Q: What does r²SCAN give for NiAs-type scandium monotelluride [P6₃/mmc]?
A: The optical transmission window width above the lowest-energy plasmon is 0.00 eV, the spectral bandwidth of optical hyperbolicity is 0.00 eV, the C*ab is 7, the CIELAB lightness is 53.2, the CIELAB a* is 4 and the b* color value (+ yellow, − blue) is -6.

Q: What does r²SCAN give for half-Heusler SnAuMg?
A: The optical transmission window width above the lowest-energy plasmon is 0.00 eV, the spectral bandwidth of optical hyperbolicity is 0.00 eV, the C*ab is 41.6, the CIELAB lightness is 59, the CIELAB a* is 39 and the b* color value (+ yellow, − blue) is -15.

Q: What does r²SCAN give for Y₄CI₅ [C2/m]?
A: The optical transmission window width above the lowest-energy plasmon is 0.00 eV, the spectral bandwidth of optical hyperbolicity is 0.49 eV, the C*ab is 12, the CIELAB lightness is 54, the CIELAB a* is 6 and the b* color value (+ yellow, − blue) is 10.

Task: estimate the r²SCAN result for Au₄K₃Cs₁₂ [Im-3m].
Answer: optical transmission window width above the lowest-energy plasmon 0.10 eV, spectral bandwidth of optical hyperbolicity 0.00 eV, C*ab 42, CIELAB lightness 51, CIELAB a* 26 and b* color value (+ yellow, − blue) 33

Q: What does r²SCAN give for Y5Se4S [I4/mmm]?
A: The optical transmission window width above the lowest-energy plasmon is 0.00 eV, the spectral bandwidth of optical hyperbolicity is 0.00 eV, the C*ab is 40, the CIELAB lightness is 82, the CIELAB a* is -1 and the b* color value (+ yellow, − blue) is 40.

Q: What does r²SCAN give for Cu₂NaTe₂ [P-3m1]?
A: The optical transmission window width above the lowest-energy plasmon is 0.20 eV, the spectral bandwidth of optical hyperbolicity is 0.34 eV, the C*ab is 13, the CIELAB lightness is 47, the CIELAB a* is 9 and the b* color value (+ yellow, − blue) is -9.

Task: estimate the r²SCAN result for AlMnCu₂Se₄ [I-4].
Answer: optical transmission window width above the lowest-energy plasmon 0.00 eV, spectral bandwidth of optical hyperbolicity 0.00 eV, C*ab 13, CIELAB lightness 50, CIELAB a* -3 and b* color value (+ yellow, − blue) -12

Q: What does r²SCAN give for rock-salt ThN [Fm-3m]?
A: The optical transmission window width above the lowest-energy plasmon is 0.00 eV, the spectral bandwidth of optical hyperbolicity is 0.00 eV, the C*ab is 49, the CIELAB lightness is 80, the CIELAB a* is -7 and the b* color value (+ yellow, − blue) is 49.

Q: What does r²SCAN give for CsMnC₃N₃ [Fm-3m]?
A: The optical transmission window width above the lowest-energy plasmon is 2.59 eV, the C*ab is 12, the CIELAB lightness is 32.5, the CIELAB a* is -3, the b* color value (+ yellow, − blue) is -11 and the lowest plasma energy ħω_p over all polarisations is 1.58 eV.

Task: estimate the r²SCAN result for Hf₅MgN₆ [C2/m].
Answer: optical transmission window width above the lowest-energy plasmon 0.12 eV, spectral bandwidth of optical hyperbolicity 0.00 eV, C*ab 23, CIELAB lightness 91, CIELAB a* -6 and b* color value (+ yellow, − blue) 23

Q: What does r²SCAN give for AgCaSr [P2₁/c]?
A: The optical transmission window width above the lowest-energy plasmon is 0.00 eV, the spectral bandwidth of optical hyperbolicity is 0.00 eV, the C*ab is 7, the CIELAB lightness is 88, the CIELAB a* is -1 and the b* color value (+ yellow, − blue) is 7.

Q: What does r²SCAN give for TiSc₃N₄ [Pm-3m]?
A: The optical transmission window width above the lowest-energy plasmon is 0.00 eV, the spectral bandwidth of optical hyperbolicity is 0.00 eV, the C*ab is 16, the CIELAB lightness is 51, the CIELAB a* is -7 and the b* color value (+ yellow, − blue) is -15.

Q: What does r²SCAN give for rock-salt ZrSe [Fm-3m]?
A: The optical transmission window width above the lowest-energy plasmon is 0.00 eV, the spectral bandwidth of optical hyperbolicity is 0.00 eV, the C*ab is 5, the CIELAB lightness is 91.4, the CIELAB a* is 0.00 and the b* color value (+ yellow, − blue) is 5.

Q: What does r²SCAN give for InAgLi₂ [F-43m]?
A: The optical transmission window width above the lowest-energy plasmon is 0.00 eV, the spectral bandwidth of optical hyperbolicity is 0.00 eV, the C*ab is 26, the CIELAB lightness is 95, the CIELAB a* is -8 and the b* color value (+ yellow, − blue) is 25.

Task: estimate the r²SCAN result for tantalum monosulfide (TaS) [P-6m2].
Answer: optical transmission window width above the lowest-energy plasmon 0.00 eV, spectral bandwidth of optical hyperbolicity 0.00 eV, C*ab 16, CIELAB lightness 62, CIELAB a* 10 and b* color value (+ yellow, − blue) -13

Task: estimate the r²SCAN result for Ca2ScO3 [P-3m1].
Answer: optical transmission window width above the lowest-energy plasmon 3.19 eV, spectral bandwidth of optical hyperbolicity 0.60 eV, C*ab 68, CIELAB lightness 75, CIELAB a* 0.00 and b* color value (+ yellow, − blue) 68